Relaxed structures from a DFT study of these cases:
- an N vacancy with added H near the interface of Si3N4 on the polar faces of Al0.25Ga0.75N
- an N vacancy near the interface of Si3N4 on the polar faces of Al0.25Ga0.75N

They can include metastable forms and reference structures, such as a clean host or a free molecule. Learned potentials proposed many of the starting structures, and made any amorphous part.

A periodic cell (Al20Ga55H22N145Si50, charge +2), relaxed in r2SCAN:
292
Lattice="11.4786 0 0 -0.4415 11.4701 0 -0.3003 -0.2072 23.7841" pbc="T T T"
H 7.229 10.403 0.007
N 10.126 1.207 0.431
N 0.09 6.596 0.532
N 6.687 2.094 0.592
N 0.8 3.433 0.692
N 9.197 4.427 0.673
N 1.657 0.437 0.843
N 6.194 5.146 0.838
N 2.135 8.884 0.827
N 10.576 9.706 0.794
N 4.293 11.044 0.789
N 4.047 2.682 0.898
N 3.17 5.798 0.893
N 8.351 7.441 0.915
N 5.264 8.077 0.916
N 7.438 10.502 0.99
Ga 8.707 2.539 1.149
Al 0.402 1.662 1.306
Ga 2.663 4.047 1.296
Ga 10.198 7.873 1.323
Al 9.24 10.97 1.302
Ga 6.464 0.293 1.441
Ga 3.363 0.918 1.423
Ga 11.033 4.823 1.351
Ga 1.836 7.022 1.361
Al 0.861 10.204 1.372
Ga 7.931 5.66 1.494
Al 4.798 6.323 1.47
Ga 7.002 8.679 1.539
Ga 3.892 9.314 1.524
Ga 5.713 3.434 1.687
N 8.732 2.511 3.147
N 0.351 1.748 3.218
N 9.224 10.938 3.21
N 2.597 4.045 3.303
N 10.988 4.822 3.261
N 1.757 7.105 3.347
N 10.133 7.849 3.276
N 0.874 10.091 3.284
N 6.52 0.252 3.354
N 3.481 0.959 3.373
N 7.859 5.579 3.397
N 4.841 6.345 3.382
N 6.958 8.636 3.443
N 3.902 9.329 3.433
N 5.701 3.369 3.526
Ga 1.679 0.447 3.92
Ga 10.088 1.248 3.895
Ga 0.836 3.51 3.924
Ga 9.219 4.285 3.921
Al 3.053 5.814 3.905
Ga 10.564 9.659 3.915
Ga 7.014 2.014 4.005
Ga 3.875 2.756 4.001
Ga -0.015 6.596 3.967
Ga 8.363 7.381 3.989
Al 5.225 8.097 4.027
Al 2.136 8.856 3.987
Ga 7.457 10.453 3.968
Ga 4.329 11.156 4.041
Al 6.123 5.13 4.054
N 10.09 1.24 5.85
N 3.003 5.838 5.831
N 1.69 0.464 5.881
N 6.994 1.96 5.933
N 3.893 2.756 5.931
N 0.785 3.543 5.881
N 9.258 4.292 5.869
N 6.119 5.072 5.909
N -0.028 6.555 5.915
N 8.346 7.377 5.915
N 5.195 8.141 5.898
N 2.16 8.854 5.885
N 10.539 9.661 5.863
N 7.417 10.469 5.91
N 4.369 11.139 5.981
Ga 0.38 1.744 6.539
Ga 8.773 2.505 6.525
Ga 5.666 3.274 6.546
Ga 2.566 4.055 6.526
Al 10.99 4.798 6.501
Ga 7.898 5.57 6.508
Ga 4.766 6.336 6.535
Al 1.722 7.092 6.479
Ga 10.127 7.881 6.527
Ga 6.981 8.653 6.512
Al 3.889 9.372 6.524
Ga 0.831 10.148 6.548
Ga 9.212 10.926 6.528
Al 6.544 0.213 6.551
Ga 3.448 0.969 6.569
N 6.53 0.215 8.444
N 10.989 4.789 8.398
N 7.835 5.557 8.436
N 1.722 7.095 8.369
N 3.916 9.334 8.411
N 3.416 1.003 8.525
N 0.41 1.701 8.51
N 8.757 2.503 8.457
N 5.626 3.285 8.497
N 2.604 4.007 8.481
N 4.82 6.322 8.486
N 10.109 7.912 8.465
N 6.945 8.629 8.45
N 0.843 10.194 8.516
N 9.208 10.918 8.48
Ga 9.202 4.313 9.032
Al 6.108 5.037 9.045
Ga -0.042 6.6 9.022
Ga 8.318 7.364 9.018
Al 5.218 8.098 9.031
Ga 10.086 1.235 9.109
Ga 6.977 1.997 9.096
Al 3.891 2.758 9.104
Ga 0.832 3.516 9.124
Ga 3.011 5.816 9.088
Ga 2.147 8.855 9.108
Ga 7.426 10.411 9.087
Ga 4.3 11.136 9.071
Al 1.71 0.456 9.164
Ga 10.555 9.694 9.182
N 6.122 5.001 10.94
N -0.026 6.638 10.946
N 8.338 7.381 10.927
N 5.205 8.093 10.918
N 3.89 2.764 11.006
N 9.185 4.309 10.952
N 2.954 5.839 11.034
N 7.42 10.411 11.048
N 4.249 11.049 11.011
N 1.677 0.455 11.093
N 10.061 1.293 11.053
N 7.029 1.975 11.07
N 0.803 3.492 11.124
N 2.168 8.801 11.078
N 10.549 9.751 11.204
Ga 10.954 4.865 11.524
Ga 4.775 6.276 11.531
Ga 6.451 0.161 11.594
Al 8.777 2.576 11.579
Ga 5.662 3.229 11.613
Ga 7.854 5.618 11.579
Ga 10.093 7.898 11.605
Ga 6.979 8.596 11.563
Al 3.915 9.266 11.603
Ga 3.464 0.967 11.714
Al 0.342 1.706 11.653
Al 1.658 7.066 11.674
Ga 9.122 11.021 11.748
Ga 2.584 4.055 11.762
Ga 0.931 10.115 11.853
H 0.222 1.518 13.235
H 3.717 1.124 13.298
N 6.063 -0.013 13.433
N 8.92 2.939 13.389
N 4.987 6.114 13.434
N 10.768 5.194 13.452
N 8.053 5.764 13.499
N 9.984 7.811 13.504
N 6.971 8.283 13.457
N 1.384 7.133 13.555
N 4.041 8.687 13.559
N 5.546 3.142 13.738
N 2.912 4.279 13.654
N 9 -0.013 13.798
N 1.558 9.82 13.816
H -0.046 4.524 13.867
Si 9.124 4.558 13.938
H 4.246 9.626 13.941
H 6.515 3.408 13.953
Si 8.386 7.404 14.004
Si 5.475 7.618 14.029
Si -0.227 6.825 14.117
Si 4.518 4.667 14.161
H 0.387 2.656 14.28
Si 2.366 8.332 14.313
H 9.296 10.955 14.342
Si 5.606 1.339 14.443
Si 6.94 11.167 14.482
Si 8.813 1.709 14.558
N 0.501 3.385 15.003
N 7.24 1.372 15.146
Si 2.111 3.893 15.098
Si 0.86 10.576 15.103
N 1.481 0.779 15.387
N 10.635 10.619 15.536
N 9.169 4.315 15.613
N 3.26 2.692 15.685
N 5.668 7.63 15.747
N 8.457 7.825 15.723
N 4.656 0.52 15.832
N 10.062 1.821 15.765
N 6.572 10.155 15.79
N 4.666 4.814 15.908
N -0.384 6.758 15.88
Si 10.573 3.442 16.041
N 2.783 8.024 16.015
Si -0.148 0.785 16.12
Si 2.965 1.128 16.164
H 9.009 5.114 16.211
N 1.948 5.176 16.317
Si 7.022 8.555 16.283
Si 4.473 3.294 16.656
Si 4.35 7.922 16.731
Si 9.8 7.554 16.758
N 1.269 10.013 16.752
Si 5.252 10.843 16.762
Si 0.488 5.728 17.028
Si 3.451 5.377 17.058
Si -0.382 10.183 17.149
H 6.598 2.556 17.386
N 4.229 9.568 17.381
N 11.06 4.175 17.487
Si 2.489 9.159 17.465
N 5.626 2.55 17.699
H 6.858 6.026 17.718
N 2.552 1.287 17.837
N 10.304 8.893 17.797
N -0.155 0.312 17.859
N 4.057 6.68 17.942
N 6.844 0.062 18.024
N 9.414 6.415 17.975
N 7.068 8.719 18.002
H 1.842 0.625 18.134
N 3.584 3.917 18.097
N 0.637 6.746 18.452
Si 7.95 5.967 18.704
Si 7.383 10.292 18.716
Si 2.627 2.631 18.873
Si 10.043 3.875 18.921
N 9.618 2.197 18.966
Si 10.322 0.66 19.247
Si 6.028 1.044 19.157
H 8.626 2.191 19.198
Si 5.04 3.394 19.241
Si 10.598 6.505 19.239
N 2.13 8.879 19.224
N 8.37 4.433 19.31
N 8.968 10.632 19.336
Si 10.145 9.286 19.493
Si 6.512 8.096 19.574
Si 4.29 6.281 19.654
N 5.52 4.914 19.848
Si 1.635 7.278 19.806
N 4.948 -0.085 19.909
N 1.316 2.995 19.929
N 10.961 4.968 19.928
N 3.894 2.403 19.996
N 6.52 2.448 20.002
N 2.597 5.841 20.121
N 7.532 6.878 20.139
N 4.9 7.885 20.131
N 9.961 7.772 20.195
N 6.623 9.73 20.166
Si 7.076 4.027 20.388
N 0.013 9.931 20.423
Si 1.141 4.652 20.463
Si 1.744 10.131 20.502
N 2.179 0.437 20.672
Si 4.76 9.658 20.694
Si 3.846 0.91 20.776
N 10.881 0.859 20.987
H -0.402 10.702 20.967
Si 0.964 1.645 21.079
Si 8.748 7.378 21.332
N 0.762 7.328 21.436
H 0.207 8.184 21.416
N 3.135 9.824 21.591
Si 7.255 10.033 21.767
N 8.275 0.264 21.964
H 3.905 3.894 22.12
N 7.376 4.347 22.073
H 7.449 0.797 22.244
N 0.806 4.73 22.172
N 9.6 6.027 22.221
N 8.262 8.752 22.182
Si 9.71 1.233 22.324
N 9.968 3.018 22.316
N 5.544 9.995 22.291
N 4.364 0.893 22.4
N 4.825 3.623 22.442
H 5.489 6.191 22.377
Si -0.101 6.187 22.51
Si 0.253 3.207 22.738
Si 8.977 4.434 22.683
Si 4.084 10.707 22.836
Si 5.896 4.857 22.859
Si 4.839 2.183 23.339
H 1.936 8.654 23.591
H 10.208 9.466 23.555
H 7.99 7.384 23.686
H 4.98 7.937 23.68

A periodic cell (Al20Ga55H22N145Si50, charge +3, net moment 1 μB), relaxed in r2SCAN:
292
Lattice="11.4786 0 0 -0.4415 11.4701 0 -0.3003 -0.2072 23.7841" pbc="T T T"
H 7.196 10.392 0.013
N 10.116 1.2 0.43
N 0.074 6.59 0.532
N 6.677 2.076 0.609
N 0.793 3.423 0.693
N 9.184 4.414 0.668
N 1.649 0.431 0.843
N 6.167 5.114 0.817
N 2.124 8.879 0.826
N 10.563 9.697 0.793
N 4.285 11.04 0.795
N 4.043 2.668 0.934
N 8.33 7.426 0.909
N 5.25 8.065 0.909
N 3.134 5.784 0.973
N 7.425 10.492 0.992
Ga 8.694 2.527 1.153
Al 0.388 1.651 1.308
Ga 2.639 3.989 1.301
Ga 10.173 7.868 1.322
Al 9.227 10.963 1.302
Ga 3.353 0.899 1.439
Ga 11.016 4.814 1.351
Ga 1.783 7.045 1.382
Al 0.846 10.2 1.373
Ga 6.456 0.284 1.458
Ga 7.913 5.643 1.481
Al 4.818 6.316 1.472
Ga 6.992 8.671 1.542
Ga 3.883 9.309 1.526
Ga 5.717 3.41 1.706
N 8.722 2.504 3.15
N 0.342 1.744 3.219
N 9.213 10.933 3.209
N 2.589 4.047 3.301
N 10.976 4.817 3.259
N 1.748 7.098 3.35
N 10.119 7.843 3.273
N 0.863 10.085 3.284
N 6.509 0.245 3.365
N 3.469 0.951 3.383
N 7.841 5.572 3.386
N 4.825 6.336 3.374
N 6.945 8.628 3.443
N 3.891 9.324 3.432
N 5.693 3.362 3.541
Ga 1.666 0.441 3.928
Ga 10.078 1.243 3.898
Ga 0.819 3.505 3.926
Ga 9.204 4.279 3.921
Al 3.041 5.809 3.922
Ga 10.552 9.655 3.917
Ga 7.009 2.005 4.016
Ga 3.869 2.747 4.007
Ga -0.035 6.59 3.97
Ga 8.35 7.373 3.987
Al 5.214 8.096 4.03
Al 2.127 8.859 3.992
Ga 7.448 10.446 3.973
Al 6.115 5.122 4.059
Ga 4.32 11.151 4.051
N 2.993 5.837 5.836
N 1.68 0.462 5.885
N 10.08 1.239 5.851
N 6.986 1.959 5.941
N 3.882 2.756 5.934
N 0.777 3.543 5.88
N 9.248 4.292 5.868
N 6.108 5.073 5.912
N -0.037 6.555 5.914
N 8.336 7.374 5.912
N 5.185 8.138 5.898
N 2.151 8.853 5.886
N 10.529 9.66 5.863
N 7.408 10.467 5.913
N 4.36 11.137 5.987
Ga 0.37 1.742 6.541
Ga 8.766 2.504 6.529
Ga 5.657 3.273 6.549
Ga 2.556 4.053 6.531
Al 10.98 4.798 6.501
Ga 7.891 5.57 6.51
Ga 4.759 6.337 6.541
Al 1.711 7.094 6.483
Ga 10.116 7.881 6.527
Ga 6.974 8.652 6.513
Al 3.879 9.371 6.528
Ga 9.203 10.925 6.531
Al 6.536 0.211 6.556
Ga 3.438 0.967 6.573
Ga 0.82 10.147 6.551
N 6.523 0.217 8.448
N 10.981 4.793 8.398
N 7.829 5.56 8.437
N 1.713 7.099 8.37
N 6.94 8.633 8.45
N 3.908 9.337 8.414
N 3.409 1.006 8.527
N 0.403 1.704 8.51
N 8.75 2.506 8.46
N 5.619 3.287 8.499
N 2.596 4.01 8.483
N 4.813 6.326 8.489
N 10.101 7.914 8.466
N 0.835 10.195 8.518
N 9.202 10.921 8.482
Ga 9.195 4.316 9.032
Al 6.102 5.039 9.043
Ga -0.049 6.604 9.021
Ga 8.311 7.368 9.017
Al 5.213 8.106 9.029
Ga 10.079 1.237 9.112
Ga 6.971 1.999 9.097
Al 3.884 2.76 9.103
Ga 0.822 3.518 9.12
Ga 3.003 5.821 9.082
Ga 2.14 8.859 9.108
Ga 7.42 10.415 9.089
Ga 4.294 11.14 9.075
Al 1.702 0.459 9.164
Ga 10.547 9.696 9.182
N 6.12 5.008 10.938
N -0.029 6.644 10.948
N 8.333 7.388 10.928
N 5.203 8.107 10.915
N 3.885 2.77 11.008
N 9.18 4.316 10.954
N 2.951 5.848 11.031
N 4.245 11.058 11.016
N 1.669 0.459 11.092
N 10.056 1.299 11.056
N 7.024 1.982 11.074
N 0.796 3.498 11.121
N 2.163 8.808 11.08
N 7.416 10.421 11.05
N 10.543 9.756 11.206
Ga 10.949 4.871 11.522
Ga 4.775 6.292 11.508
Ga 6.446 0.17 11.601
Al 8.773 2.582 11.581
Ga 5.658 3.236 11.607
Ga 7.851 5.626 11.575
Ga 10.089 7.904 11.6
Ga 6.978 8.608 11.561
Al 3.91 9.277 11.6
Ga 3.454 0.971 11.718
Al 0.337 1.711 11.654
Ga 2.576 4.061 11.737
Al 1.655 7.073 11.671
Ga 9.118 11.028 11.748
Ga 0.925 10.122 11.849
H 0.225 1.531 13.239
H 3.686 1.127 13.298
N 6.066 0.008 13.445
N 8.922 2.949 13.39
N 4.994 6.143 13.409
N 10.765 5.204 13.452
N 8.05 5.779 13.502
N 9.983 7.811 13.502
N 6.974 8.306 13.461
N 2.901 4.322 13.642
N 1.389 7.135 13.561
N 4.04 8.703 13.562
N 9.004 -0.005 13.803
N 5.541 3.166 13.752
N 1.555 9.818 13.821
H -0.053 4.527 13.863
Si 9.123 4.567 13.94
H 4.239 9.645 13.941
H 6.512 3.439 13.953
Si 8.383 7.421 14.011
Si 5.476 7.647 14.028
Si 4.517 4.709 14.143
Si -0.228 6.828 14.123
H 0.395 2.666 14.281
Si 2.372 8.34 14.322
H 9.301 10.963 14.345
Si 5.628 1.361 14.46
Si 6.947 11.179 14.492
Si 8.826 1.718 14.559
N 0.503 3.399 15.001
Si 2.104 3.924 15.104
Si 0.871 10.585 15.112
N 7.256 1.386 15.158
N 1.497 0.789 15.397
N 10.645 10.629 15.54
N 9.173 4.325 15.614
N 3.272 2.728 15.651
N 5.672 7.653 15.745
N 8.46 7.842 15.728
N 4.672 0.553 15.846
N 10.073 1.829 15.768
N 6.58 10.181 15.815
N 4.624 4.9 15.865
N -0.386 6.769 15.884
Si 10.576 3.451 16.043
N 2.794 8.027 16.024
Si -0.137 0.793 16.124
Si 2.984 1.164 16.159
H 9.006 5.12 16.216
N 1.934 5.192 16.325
Si 7.024 8.571 16.288
Si 4.507 3.37 16.587
Si 4.362 7.936 16.741
Si 9.802 7.564 16.764
N 1.273 10.013 16.758
Si 5.253 10.868 16.782
Si 0.476 5.737 17.036
Si 3.441 5.41 17.053
Si -0.376 10.187 17.153
H 6.651 2.493 17.279
N 4.231 9.585 17.388
N 11.062 4.183 17.491
Si 2.494 9.168 17.476
N 5.707 2.721 17.569
H 6.867 6.015 17.714
N 2.561 1.312 17.828
N 10.308 8.899 17.805
N -0.142 0.316 17.865
N 9.424 6.42 17.98
N 4.068 6.691 17.954
N 7.067 8.713 18.01
N 6.854 0.067 18.065
H 1.812 0.678 18.096
N 3.613 3.928 18.064
N 0.639 6.754 18.459
Si 7.96 5.963 18.699
Si 7.399 10.274 18.729
Si 2.666 2.65 18.862
Si 10.057 3.872 18.927
N 9.632 2.196 18.966
Si 5.11 3.359 19.119
Si 10.332 0.661 19.25
H 8.63 2.192 19.151
Si 10.605 6.506 19.249
N 2.142 8.879 19.235
Si 6.125 0.937 19.328
N 8.389 4.432 19.309
N 8.977 10.631 19.348
Si 10.156 9.285 19.504
Si 6.517 8.083 19.582
Si 4.301 6.253 19.659
N 5.529 4.867 19.848
Si 1.645 7.276 19.811
N 1.367 3.001 19.941
N 10.986 4.964 19.932
N 4.966 -0.132 19.973
N 3.961 2.393 19.958
N 6.562 2.428 19.967
N 2.605 5.835 20.12
N 7.537 6.864 20.138
N 9.963 7.771 20.205
N 4.909 7.859 20.154
N 6.633 9.712 20.182
Si 7.092 4.026 20.376
N 0.02 9.927 20.437
Si 1.173 4.652 20.477
Si 1.75 10.124 20.514
N 2.192 0.435 20.661
Si 4.753 9.607 20.736
Si 3.851 0.91 20.772
N 10.893 0.86 20.985
H -0.393 10.702 20.977
Si 0.979 1.646 21.075
Si 8.748 7.365 21.336
N 0.767 7.321 21.441
H 0.22 8.183 21.425
H 4.39 3.531 21.541
N 3.127 9.802 21.618
Si 7.258 10.014 21.782
N 8.272 0.256 21.966
N 7.373 4.333 22.06
N 0.813 4.731 22.184
N 9.598 6.011 22.216
N 8.259 8.73 22.198
Si 9.716 1.227 22.323
N 9.974 3.011 22.314
N 5.543 9.977 22.315
H 7.471 0.757 22.357
N 4.356 0.899 22.402
H 5.511 6.185 22.364
N 4.752 3.629 22.483
Si -0.107 6.181 22.507
Si 0.257 3.202 22.735
Si 8.972 4.42 22.679
Si 5.876 4.834 22.835
Si 4.079 10.708 22.845
Si 4.81 2.183 23.359
H 1.924 8.65 23.59
H 10.194 9.458 23.553
H 7.97 7.381 23.681
H 4.977 7.937 23.674

A periodic cell (Al20Ga55H22N145Si50, charge +4), relaxed in r2SCAN:
292
Lattice="11.4786 0 0 -0.4415 11.4701 0 -0.3003 -0.2072 23.7841" pbc="T T T"
H 7.203 10.39 0.017
N 10.117 1.2 0.429
N 0.073 6.592 0.532
N 6.678 2.075 0.611
N 0.793 3.425 0.693
N 9.185 4.415 0.668
N 6.166 5.115 0.82
N 2.125 8.879 0.832
N 10.566 9.699 0.797
N 4.284 11.04 0.799
N 1.651 0.432 0.86
N 4.044 2.668 0.936
N 8.333 7.426 0.913
N 5.251 8.065 0.914
N 3.136 5.787 0.957
N 7.427 10.492 0.997
Ga 8.69 2.527 1.157
Al 0.386 1.657 1.313
Ga 2.647 4.006 1.3
Ga 10.175 7.87 1.327
Al 9.229 10.963 1.307
Ga 3.36 0.903 1.447
Ga 11.017 4.815 1.354
Ga 1.796 7.037 1.382
Al 0.848 10.194 1.381
Ga 6.458 0.283 1.461
Ga 7.911 5.644 1.484
Al 4.806 6.315 1.472
Ga 6.991 8.669 1.546
Ga 3.885 9.307 1.531
Ga 5.716 3.411 1.71
N 0.346 1.745 3.223
N 8.725 2.505 3.152
N 9.217 10.935 3.213
N 2.592 4.046 3.307
N 10.98 4.819 3.262
N 10.123 7.845 3.278
N 0.867 10.089 3.29
N 6.512 0.246 3.369
N 3.471 0.953 3.391
N 7.846 5.573 3.389
N 4.83 6.338 3.379
N 1.749 7.102 3.355
N 6.949 8.63 3.448
N 3.894 9.326 3.438
N 5.696 3.363 3.545
Ga 1.669 0.443 3.934
Ga 10.081 1.244 3.9
Ga 0.824 3.507 3.927
Ga 9.208 4.281 3.922
Al 3.045 5.811 3.917
Ga 10.555 9.656 3.919
Ga 7.012 2.006 4.018
Ga 3.871 2.75 4.01
Ga -0.03 6.592 3.971
Ga 8.353 7.374 3.988
Al 5.217 8.096 4.031
Al 2.131 8.86 3.996
Ga 7.452 10.447 3.974
Al 6.117 5.125 4.06
Ga 4.324 11.151 4.054
N 2.998 5.839 5.838
N 1.687 0.465 5.893
N 10.088 1.242 5.855
N 6.992 1.961 5.945
N 3.887 2.758 5.941
N 0.783 3.544 5.885
N 9.254 4.294 5.87
N 6.114 5.075 5.915
N -0.032 6.557 5.918
N 8.342 7.376 5.914
N 5.19 8.141 5.902
N 2.156 8.857 5.892
N 10.537 9.662 5.867
N 7.415 10.469 5.916
N 4.365 11.141 5.994
Ga 0.377 1.745 6.543
Ga 8.772 2.507 6.527
Ga 5.663 3.276 6.546
Ga 2.562 4.057 6.53
Al 10.986 4.801 6.5
Ga 7.897 5.573 6.507
Ga 4.763 6.34 6.538
Al 1.717 7.096 6.482
Ga 10.122 7.883 6.525
Ga 6.979 8.653 6.508
Al 3.885 9.373 6.528
Ga 9.211 10.928 6.527
Al 6.543 0.214 6.555
Ga 3.444 0.971 6.575
Ga 0.827 10.15 6.553
N 10.99 4.795 8.4
N 7.837 5.564 8.437
N 1.72 7.103 8.373
N 6.947 8.634 8.449
N 3.914 9.341 8.419
N 6.531 0.219 8.452
N 3.418 1.011 8.54
N 0.413 1.706 8.521
N 8.759 2.509 8.462
N 5.626 3.291 8.502
N 2.604 4.014 8.489
N 4.819 6.33 8.491
N 10.109 7.918 8.468
N 0.845 10.202 8.529
N 9.213 10.925 8.482
Ga 9.203 4.319 9.026
Al 6.11 5.045 9.035
Ga -0.042 6.606 9.017
Ga 8.319 7.372 9.01
Al 5.222 8.108 9.025
Ga 10.088 1.24 9.108
Ga 6.979 2.005 9.088
Al 3.893 2.768 9.102
Ga 0.829 3.522 9.119
Ga 3.011 5.826 9.079
Ga 2.146 8.861 9.107
Ga 7.433 10.413 9.075
Ga 4.304 11.14 9.064
Al 1.712 0.464 9.17
Ga 10.556 9.699 9.176
N 6.13 5.015 10.934
N -0.023 6.647 10.949
N 8.342 7.394 10.927
N 5.211 8.111 10.916
N 3.896 2.779 11.022
N 9.187 4.32 10.953
N 2.96 5.852 11.033
N 7.434 10.417 11.039
N 4.258 11.06 11.024
N 1.696 0.471 11.125
N 10.068 1.301 11.058
N 7.031 1.986 11.07
N 0.803 3.503 11.126
N 2.171 8.811 11.084
N 10.556 9.761 11.211
Ga 10.954 4.875 11.516
Ga 4.785 6.296 11.502
Ga 6.476 0.169 11.565
Al 8.781 2.585 11.57
Ga 5.677 3.25 11.612
Ga 7.86 5.631 11.559
Ga 10.097 7.907 11.592
Ga 6.985 8.61 11.556
Al 3.916 9.273 11.599
Ga 3.492 0.984 11.681
Al 0.342 1.722 11.661
Ga 2.576 4.072 11.739
Al 1.661 7.076 11.666
Ga 9.13 11.03 11.738
Ga 0.934 10.121 11.851
H 0.217 1.539 13.246
H 3.94 1.195 13.342
N 6.09 -0.023 13.41
N 8.916 2.952 13.382
N 5.002 6.142 13.409
N 10.764 5.202 13.452
N 8.057 5.791 13.493
N 9.982 7.804 13.499
N 6.972 8.314 13.462
N 1.388 7.135 13.562
N 4.04 8.7 13.564
N 5.536 3.182 13.734
N 2.895 4.331 13.65
N 8.996 -0.008 13.805
N 1.554 9.815 13.825
H -0.058 4.521 13.86
Si 9.121 4.567 13.935
H 6.505 3.426 13.971
Si 8.379 7.434 14.013
Si 5.477 7.649 14.029
H 4.233 9.637 13.956
Si 4.519 4.704 14.142
Si -0.227 6.822 14.127
H 0.382 2.66 14.286
Si 2.371 8.337 14.322
H 9.298 10.964 14.343
Si 5.495 1.325 14.371
Si 8.803 1.714 14.537
Si 6.939 11.163 14.489
N 0.49 3.39 15.01
N 7.196 1.375 15.083
Si 2.093 3.919 15.109
Si 0.858 10.579 15.114
N 1.476 0.785 15.388
N 10.633 10.617 15.542
N 3.263 2.714 15.643
N 9.156 4.326 15.61
N 5.669 7.647 15.747
N 8.457 7.849 15.728
N 4.635 0.516 15.821
N 10.04 1.822 15.763
N 6.561 10.175 15.809
N 4.622 4.887 15.865
N -0.39 6.766 15.887
Si 10.553 3.443 16.044
N 2.789 8.023 16.023
Si -0.163 0.787 16.118
Si 2.962 1.151 16.158
H 8.986 5.121 16.212
N 1.928 5.185 16.332
Si 7.018 8.568 16.293
Si 4.501 3.353 16.583
Si 4.357 7.924 16.745
Si 9.797 7.565 16.768
N 1.269 10.015 16.758
Si 5.236 10.864 16.775
Si 0.464 5.726 17.038
Si 3.439 5.396 17.057
Si -0.381 10.188 17.159
H 6.644 2.487 17.279
N 4.221 9.575 17.387
N 11.042 4.178 17.491
Si 2.487 9.164 17.48
N 5.693 2.691 17.567
H 6.861 6.012 17.713
N 2.544 1.308 17.824
N 10.313 8.893 17.811
N -0.155 0.318 17.859
N 9.416 6.422 17.982
N 4.062 6.682 17.953
N 7.06 8.713 18.01
N 6.84 0.064 18.053
H 1.788 0.682 18.093
N 3.608 3.915 18.059
N 0.631 6.741 18.467
Si 7.951 5.961 18.702
Si 7.388 10.276 18.729
Si 2.661 2.643 18.863
Si 10.039 3.865 18.926
N 9.617 2.192 18.963
Si 5.106 3.355 19.119
H 8.619 2.187 19.172
N 2.131 8.872 19.232
Si 10.323 0.661 19.252
Si 6.107 0.941 19.312
N 8.384 4.433 19.315
Si 10.591 6.513 19.254
N 8.969 10.631 19.342
Si 10.146 9.289 19.508
Si 6.511 8.085 19.586
Si 4.301 6.25 19.661
N 5.524 4.865 19.841
Si 1.642 7.273 19.82
N 1.364 3.002 19.941
N 10.99 4.964 19.923
N 4.957 -0.134 19.966
N 3.958 2.384 19.954
N 6.558 2.428 19.959
N 2.601 5.831 20.118
N 7.532 6.865 20.139
N 9.953 7.774 20.209
N 4.902 7.858 20.15
N 6.626 9.714 20.181
Si 7.084 4.023 20.382
N 0.013 9.928 20.436
Si 1.182 4.649 20.483
Si 1.743 10.126 20.517
N 2.185 0.435 20.66
Si 4.747 9.61 20.738
Si 3.847 0.906 20.776
N 10.885 0.858 20.982
H -0.401 10.704 20.976
Si 0.971 1.645 21.077
Si 8.739 7.365 21.343
N 0.758 7.319 21.434
H 0.216 8.184 21.422
H 4.382 3.532 21.545
N 3.12 9.802 21.615
Si 7.25 10.017 21.786
N 8.266 0.255 21.967
N 7.369 4.336 22.06
N 0.803 4.728 22.18
N 9.6 6.006 22.206
N 8.251 8.732 22.197
Si 9.71 1.224 22.329
N 9.971 3.009 22.309
N 5.535 9.976 22.313
H 7.465 0.76 22.354
N 4.352 0.896 22.403
H 5.504 6.182 22.362
N 4.758 3.623 22.482
Si -0.109 6.181 22.516
Si 0.253 3.2 22.739
Si 8.967 4.415 22.682
Si 5.871 4.835 22.842
Si 4.075 10.707 22.85
Si 4.811 2.18 23.362
H 1.927 8.649 23.597
H 10.201 9.46 23.557
H 7.968 7.381 23.686
H 4.975 7.935 23.679
